Calculated properties

With r2SCAN, we obtain for an In atom (bonded to 4 O; to 5 O without the defect; 3.38 Å from the defect) at an O vacancy (charge +2; the missing O was bonded to 4 In; nearest metals In at 2.2 Å, In at 2.2 Å, In at 2.7 Å, In at 3.4 Å and In at 3.7 Å) in amorphous phase of In-Ga-Zn-O with 4:1:1 cation stoichiometry (remark: such values missed their lab check, which had only other elements; a learned potential made the glass; includes a lasting rearrangement of the glass; the sign means little, as η is near 1) a ¹¹⁵In C_Q of -239 MHz and an electric-field-gradient (EFG) asymmetry η of 0.94.

With r2SCAN, we obtain for an O atom (of a hydroxyl; neighbours Ga at 1.99 Å (which has 4 O), Zn at 2.03 Å (4 O), Zn at 2.15 Å (4 O); H at 0.969 Å; 0.97 Å from the defect) at interstitial H (charge +1; as a hydroxyl; nearest metals Ga at 2.4 Å, Zn at 2.4 Å, Zn at 2.6 Å, Ga at 3.2 Å and Zn at 3.4 Å) in amorphous phase of In-Ga-Zn-O with 1:3:6 cation stoichiometry (remark: not checked against measurements; a learned potential made the glass; without the cell's charged background, about 0.2 eV higher per unit of positive charge; with the core hole its sign may differ) an initial-state O 1s core-level binding energy shift relative to the O average in the defect-free film of 1.23 eV and an initial-state O 1s core-level binding energy shift relative to the same atom in the defect-free structure of 1.40 eV.

Calculations on the gas-phase reaction SnMe2Cl2 → SnMeCl2 + Me with ωB97M(2)//PBE0-D3(BJ) yield a bond dissociation enthalpy at 298 K of 293.2 kJ/mol.

Calculations on CaO → Ca + O (gas phase) with r2SCAN-D4//ωB97X-D3(BJ) (remark: not checked against measurements) yield a BDE(0 K) of 4.72 eV.

Calculations on the gas-phase abstraction TaCl5 + SiCl3 → TaCl4 + SiCl4 with ωB97X-D3(BJ) yield a Hirshfeld stockholder charge on the first product's tantalum atom of 0.54 e, a length of the newly formed Si–Cl bond in the second product of 2.02 Å, a Si-Cl Mayer BO (bond formed, product 2) of 1.25 and a Hirshfeld partial charge q(Si) in the second product of 0.34 e.

Calculations on the product complex of the gas-phase reaction Si(CH3)3(N(CH3)2) + HOSiH2OSiH2OH → Si(CH3)3(OSiH2OSiH2OH) + HN(CH3)2 (singlet; second reactant: a molecular model of a pair of neighbouring silanols; surface modeled: silica) with ωB97X-D3(BJ) yield a separation of the hydrogen and nitrogen atoms between which the reaction forms a bond of 1.02 Å and a bond order (Mayer) of the H–N bond formed on going from reactants to products of 0.95.

With RPBE + transition-state theory with r2SCAN vibrations, we obtain for OsSi (Pm-3m, #221) (0.2 at.% excess Os) (remark: the same calculation in r2SCAN missed its lab check on diffusion in compounds; a lower path may exist) an Ea of the net-transport (non-tracer) diffusivity of Si at 300 °C of 1.88 eV, a log10 of the mass-transport (non-tracer) diffusion coefficient of Si in cm²/s at 100 °C of -28.9, a log10 of the mass-transport (non-tracer) diffusion coefficient of Si in cm²/s at 300 °C of -20.1 and a log10 of the mass-transport (non-tracer) diffusion coefficient of Si in cm²/s at 400 °C of -17.6.

With PBEsol, we obtain for the band of the bend of OH bonded to two Al and Hf (mixed with the bend of OH bonded to two Al; the 2nd highest in wavenumber of 3 such; 2 modes per cell) at the reacting site after the step O-H* + Hf(OMe)4 → O-Hf(OMe)3* + MeOH on hydroxyl-terminated α-Al2O3(0001) (15.3 μ-OH/nm²) (1.4 nm² cell) (remark: not checked against measurements; the product may have lower forms) a surface-normal component of the infrared intensity per cell of 55 km/mol.

With CCSD(T)//PBE0-D3(BJ), we obtain for the gas-phase reaction GeHF3 → GeHF2 + F a bond dissociation enthalpy at 298 K of 540.7 kJ/mol.

Calculations on the aqueous 1:1 reaction between [Hf(OH)6]²⁻ and neutral C2H2O4 yielding [Hf(C2O4)(OH)4]²⁻ with loss of 2 H2O (ligand, in any protonation state: oxalate) with PBE0-D3(BJ)/SMD//B3LYP-D4 with 12 explicit outer waters (remark: not checked against measurements, and ωB97M-V/SMD's mean absolute error on binding constants is 1.8 log units; a structure keeps a stray imaginary mode) yield a log_10 K (25 °C) of 16.2.

Calculations on the gas-phase reaction AsH2(tBu) + H2O → AsH(tBu)(OH) + H2 with CCSD(T)//PBE0-D3(BJ) (remark: not checked against measurements) yield a ΔH_rxn at 298 K of 28.9 kJ/mol.

With harmonic transition-state theory on RPBE//rev-vdW-DF2, we obtain for the reaction Ru(EtCp)2* → Ru(cyclo[C(CH2CH3)CCHCHCH])(EtCp)* + H* on Ru(10-15) (remark: the barrier may be too low, as DFT didn't follow the whole path) a log10 of the reverse rate constant in s⁻¹ at 300 °C, per site at unit coverages of -8.1 and a log10 of the fraction of gas-phase collisions with the surface that lead to reaction at 300 °C of -6.0.

Calculations on a Cr dopant on a Si site (Cr_{Si}) in 4H-SiC (4H polytype, charge -1, spin 3/2, on the quasi-cubic site of Si, about Cs symmetry, nucleus: C with 3 Si at 1.83 to 1.86 Å and 1 Cr at 2.00 Å, 2.0 Å from the atom with the most spin, mean of 2 alike) with r2SCAN on HSE06 geometries yield a local spin population from Voronoi analysis of -0.018 electrons.

With ωB97X-D3(BJ), we obtain for gaseous CH3CO⁻ (singlet, anion of: acetyl radical) a Hirshfeld charge summed over the atoms of the CH3 moiety of -0.27 e, a Hirshfeld charge on the C atom not bonded to H of -0.33 e and a charge on the O atom from Hirshfeld population analysis (HPA) of -0.40 e.

With r2SCAN, we obtain for a complex of a vacancy on the N sublattice and a Si-on-N antisite defect (V_{N}–Si_{N}) in β-Si3N4 (P6_3/m, #176) (on the N site with 3 Si neighbours at a mean 1.73 Å and the N site with 3 Si neighbours at a mean 1.74 Å, net spin 1 μB at charge +1 and 0 μB at charge 0, in a metastable form at charge +1) (remark: this method missed its lab check) a donor level (+/0) above Ev of 0.94 eV and a donor level (+/0) below Ec of 4.05 eV.

Calculations on interstitial B in B-Nb2O5 (C2/c) with HSE06 (remark: a lower state may be missing; this method missed its lab check on levels) yield a PL FWHM (300 K, hole capture, initial charge +2) of 0.67 eV.